Computed values

formula  symmetry  case  method  κL,c(300 K) from DFT (r2SCAN) + phonon BTE [W/mK]
tetragonal CaSn4Te5  I4/m, no. 87  temperature: 300  r²SCAN+rVV10  1.78